{"compound": "cubic diamond (Fd-3m) with 3.12% substitution of C by N (dopant density 5.5×10²¹ cm⁻³)", "system": "without spin-orbit coupling, r2SCAN cell size and shape kept as before doping, periodically spaced neutral dopants, local point group 3m", "method": "TASK on r²SCAN geometries", "remark": "not checked against measurements", "computed average majority-spin N p-level energy in the gap above the valence-band edge [eV]": 2.29, "computed lowest energy of the majority-spin N p-like state in the forbidden gap, measured from the valence-band maximum [eV]": 2.01, "computed top of the spin-majority N p states within the gap relative to the valence band maximum [eV]": 2.62, "occupation of the in-gap majority-spin N p state [%]": 100, "N weight of the majority-spin N p gap level [%]": 27}
{"compound": "indium gallium oxide (amorphous, 2 In per 1 Ga)", "system": "Ga atom (with a share of the trapped electrons; neighbours O at 1.85, 1.85 and 1.88 Å; nearest metal In at 2.64 Å; 2.77 Å from the defect) at interstitial H (charge -1; as a hydroxyl; nearest metals In at 2.5 Å, In at 2.7 Å, In at 2.7 Å, In at 2.7 Å and In at 2.8 Å)", "method": "LAK ΔSCF on r²SCAN geometries", "remark": "not checked against measurements; a learned potential made the glass; metals trap two of the electrons, and in HSE06 such forms are almost never as stable as charge +1; includes a lasting rearrangement of the glass; without the cell's charged background, about 0.2 eV higher per unit of positive charge", "Ga 2p core-level shift (CLS) from the mean Ga binding energy in the pristine film [eV]": -0.28}
{"compound": "otherwise clean GaAs(110)", "system": "reaction H* + H* → H2(g) (recombinative desorption) at two bonded surface atoms (Ga-H and Sb-H), 1.35 nm² cell", "method": "r²SCAN+rVV10", "remark": "not checked against measurements", "reaction energy including product desorption [eV]": -0.11, "ΔE_rxn (adsorbed products, before desorption) [eV]": -0.19, "product desorption energy [eV]": 0.08}
{"compound": "Hf0.5Zr0.5O2 (polar orthorhombic Pca2₁) doped with Ga on 12.5% of the cation sublattice and charge-balanced by vacancies on 3.12% of O sites", "system": "(001) film, 0% biaxial strain, Hf14Zr14Ga4O62 SQS cell, homogeneous polarization switching via Pbcm with O crossing the cation planes", "method": "HSE06 on r²SCAN+rVV10 geometries", "remark": "not checked against measurements; includes an atom's hop to another site", "ΔE_sw (switching barrier) [meV per formula unit]": 174.3}
{"compound": "Si0.5Ge0.5(100)-(2×1) with the dangling bond of every dimer atom saturated by one H", "system": "Ta atom (bonded to H and 5 Cl) of intact adsorbed TaCl5, θ = 0.82 nm⁻²", "method": "r²SCAN on r²SCAN+rVV10 geometries", "remark": "one random arrangement of the alloy", "Bader charge on Ta in the ground state [e]": 2.47}
{"compound": "GeS2 in non-crystalline form", "system": "one NH3 molecule, at the bottleneck in one periodic cell, closest contact 2.23 Å between N of the gas and Ge of the glass, opening centred 2.23 Å from the nearest atom of the undisturbed structure", "method": "PBE0-D3(BJ) on r²SCAN+rVV10 geometries", "remark": "not checked against measurements; a learned potential made the glass; a lower path may be missing", "overall permeation barrier along the optimal minimum-energy path (MEP) through the glass, referenced to the isolated gas species [eV]": -0.08, "migration energy E_m (deepest site to the peak of the lowest-barrier path across the glass) [eV]": 1.03}
{"compound": "Si(100)-(2×1), with one H on each dimer atom", "system": "etch step (*Si)2(*SiH)SnH + H2O2(g) → (*Si)(*SiH)SnH(OH) + *Si(OH) (H2O2 breaking the Sn-Si back bond; Sn in place of the reacting Si atom), 1.18 nm² cell", "method": "HSE06-D3(BJ)//r²SCAN+rVV10", "remark": "its k-points omit Γ, so the gap may be too wide", "computed electronic gap of the starting thin slab model, counting surface states [eV]": 2.08, "vacuum-aligned HOMO level of the starting slab [eV]": -5.39, "position of the slab's lowest empty level prior to reaction, with the vacuum level set to zero [eV]": -3.31, "computed thin-slab energy gap with the products still on the surface, taking surface states into account [eV]": 2.19}
{"compound": "orthorhombic iridium monosilicide", "space_group": "Pnma, #62", "system": "titanium diffusing by the vacancy mechanism, Ir-site species + V_Ir pair, cell setting with b < a < c", "method": "PBEsol on r²SCAN geometries", "remark": "not checked against measurements; an upper bound; activation energies built on it missed their lab check", "migration energy along [010] [eV]": 3.31, "upper bound on E_m for in-plane migration in (001) [eV]": 3.38, "upper bound on the barrier to 3D long-range migration, E_m [eV]": 3.81, "maximum saddle-point energy of the dopant-moving jumps, with the lowest dopant–vacancy pair as zero [eV]": 2.84}
{"compound": "Zn2SnO4 (P4122) with 6.25% of the O sites occupied by F (3.1×10²¹ cm⁻³)", "system": "neutral dopants in a periodic supercell, site with 3 Zn and 1 Sn neighbours, lattice fixed at the undoped host's r2SCAN values, site symmetry 1, without spin-orbit coupling", "method": "TASK on r²SCAN geometries", "remark": "the same calculation in HSE06 missed its lab check; another form is close in energy, and other methods may prefer it", "electron optical effective mass [m_0]": 0.646, "bare plasma energy [eV]": 2.57}
{"compound": "gaseous GaMe2(NSi2H6)", "system": "name: (disilylamido)dimethylgallium", "method": "binary-encounter-Bethe (BEB) theory on G0W0 levels//ωB97X-D3(BJ)", "remark": "not checked against measurements", "electron energy E_max at peak ionization cross section [eV]": 68}
{"compound": "fluorinated α-Al2O3(0001) with 5.1 terminal F and 5.1 bridging F per nm²", "system": "recoil ejection of Al from the surface, Al kicked along the outward surface normal, bonded by 5 Al-O and 1 Al-F bonds, 3.24 Å beneath the topmost atom, 1.37 nm² supercell, T = 0 K", "method": "DFT-r2SCAN", "remark": "on a coarse k-mesh that may miss the band edges", "computed initial band gap of the slab (before the kick) [eV]": 6.56}
{"compound": "atomic H adsorbed on Al/Sc-terminated Al3Sc(111) precovered with 3.0 (Cp) per nm²", "system": "2.03 nm² cell", "method": "optB88-vdW//rev-vdW-DF2", "remark": "the same calculation in rev-vdW-DF2 missed its lab check on clean surfaces; the surface itself rearranges; may include a further rebuilding of the surface", "formation energy with H2(g) as the reference state [eV]": -0.33}